Calculated properties

r2SCAN predicts that Pt2Ag3Zn4 in C2/m has a distance between the nearest platinum and zinc atoms of 2.67 Å and a distance between the nearest silver and zinc atoms of 2.68 Å.
r²SCAN+rVV10 predicts that CsRb2CuCl5 in Ibam has a distance between the nearest copper and chlorine atoms of 2.24 Å, a distance between the nearest rubidium and chlorine atoms of 3.19 Å and a distance between the nearest cesium and chlorine atoms of 3.59 Å.
r2SCAN predicts that Hf5Ru4Pd in P4/mmm has a distance between the nearest hafnium and ruthenium atoms of 2.79 Å and a distance between the nearest hafnium and palladium atoms of 2.89 Å.
r²SCAN+rVV10 gives NaInSeS in I212121 a distance between the nearest indium and sulfur atoms of 2.47 Å, a distance between the nearest indium and selenium atoms of 2.58 Å and a distance between the nearest sodium and sulfur atoms of 2.77 Å.
r2SCAN predicts that La4Ag2N in P21/m has a distance between the nearest lanthanum and nitrogen atoms of 2.29 Å and a distance between the nearest lanthanum and silver atoms of 3.13 Å.
r²SCAN+rVV10 gives C7H3AgN2O6 in P21/c a distance between the nearest carbon and hydrogen atoms of 1.08 Å, a distance between the nearest oxygen and nitrogen atoms of 1.22 Å, a distance between the nearest carbon and oxygen atoms of 1.25 Å, a minimum C–C interatomic distance of 1.38 Å and a distance between the nearest silver and oxygen atoms of 2.19 Å.
r2SCAN gives Mn2Rh3Sb in P-3m1 a distance between the nearest manganese and rhodium atoms of 2.64 Å and a distance between the nearest rhodium and antimony atoms of 2.69 Å.
r2SCAN gives Sr3Al4Sn2 in P-62m a minimum Al–Al interatomic distance of 2.89 Å, a distance between the nearest aluminum and tin atoms of 3.03 Å and a distance between the nearest strontium and aluminum atoms of 3.16 Å.
r²SCAN+rVV10 predicts that K3Sb2Cl9 in P-3m1 has a distance between the nearest antimony and chlorine atoms of 2.51 Å and a distance between the nearest potassium and chlorine atoms of 3.50 Å.
r²SCAN+U predicts that Mn2(PO4)Cl in Pna21 has a distance between the nearest phosphorus and oxygen atoms of 1.53 Å, a distance between the nearest manganese and oxygen atoms of 2.09 Å and a distance between the nearest manganese and chlorine atoms of 2.48 Å.
r2SCAN predicts that Ti4Rh7Ge6 in Im-3m has a distance between the nearest rhodium and germanium atoms of 2.48 Å and a distance between the nearest titanium and rhodium atoms of 2.82 Å.
r²SCAN+U gives Li2CdMnF6 in R3 a distance between the nearest lithium and fluorine atoms of 1.93 Å, a distance between the nearest manganese and fluorine atoms of 2.09 Å and a distance between the nearest cadmium and fluorine atoms of 2.18 Å.